At the DFT-LDA level, a W atom occupying a Ga lattice site in rock-salt GaN (1/16 substitution) (remark: doubtful: it includes the strain energy of another functional's geometry) shows a substitution energy E_sub of 2.08 eV.

At the GGA-PBEsol level, Y2Au2Hg3 (C2/m) shows a DOS within ~0.4 eV of E_F of 0.534 states/eV per atom.

At the rVV10 level, a P atom occupying a S lattice site (site 2 of 4) in SnBi4S7 (P-3m1) (1/21 substitution) shows a theoretical maximum gap around the Fermi energy of 0.278 eV and a theoretical HOMO-LUMO gap of 0.000 eV.

According to WC, the Cs4RhO4(100) surface (I4/m) (12.9 Å thick) (remark: not the ground state; doubtful: it includes the strain energy of another functional's geometry) has a γ_surf of 0.40 J/m^2.